compound	space group	case	theory	remark	result
PuGa6	P4/nbm	Hf_Pu center, 1/4 substitution	r²SCAN	not the ground state	N(E) within ~0.4 eV of EF 0.489 states/eV per atom; degree of spin polarisation around EF 55.22 %; total spin magnetic moment of the cell 16.43 μ_B; maximum spin magnetic moment on a single atom 5.109 μ_B
Ca5VO6	C2/m	v_O⁰ center (site 2 of 2), 36-site supercell, all Δμ = 0 relative to the elemental phases	HSE	not the ground state; doubtful: it includes the strain energy of another functional's geometry	formation enthalpy 6.62 eV
TaMn5Al4	P4/mmm	-	MACE-MPA-0 (machine-learned potential)	-	average volume per atom 13.4 Å^3/atom
β-ZnP2	P21/c	Pd_P center (site 4 of 4), x_Pd = 6.25%	TASK	doubtful	total spin magnetic moment of the cell 0.333 μ_B; maximum spin magnetic moment on a single atom 0.080 μ_B
BNbO4	F-43m	(110)-oriented surface, thickness t = 13.4 Å	vdW-DF2	-	ionization energy 6.95 eV
Ra2ZrO4	I4/mmm	(100) surface, 10.5 Å film	GGA-PBEsol	-	conduction band minimum below the vacuum level 1.33 eV
NbW2S3Se3	P3m1	neutral Se vacancy (site 1 of 3), 36-atom cell	GFN1-xTB (tight binding)	doubtful: it relaxed to a cell whose proportions differ from the given one's by over 8%	N(E) within ~0.4 eV of EF 0.367 states/eV per atom
RaAg2SiSe4	I222	(001) surface, 12.5 Å film	PET-MAD-S 1.6 (machine-learned potential)	doubtful	specific surface energy 0.33 J m⁻²